Calculated properties

According to HSE06+SOC, p-type transport in orthorhombic ordered Mg0.5Hg0.5Te (Pmn2_1) has a Seebeck coefficient at 900 K (doping 1e+18 per cm³) of 623 μV/K, a Seebeck coefficient at 900 K (doping 1e+19 per cm³) of 427 μV/K, a Seebeck coefficient at 900 K (doping 1e+20 per cm³) of 236 μV/K and a Seebeck coefficient at 900 K (doping 1e+21 per cm³) of 78 μV/K.

At the r2SCAN+SOC level, electron carriers in monoclinic O1 S2 Y2 (P2_1/c) shows a Seebeck coefficient at 900 K (doping 1e+18 per cm³) of -792 μV/K, a Seebeck coefficient at 900 K (doping 1e+19 per cm³) of -593 μV/K, a Seebeck coefficient at 900 K (doping 1e+20 per cm³) of -395 μV/K and a Seebeck coefficient at 900 K (doping 1e+21 per cm³) of -195 μV/K.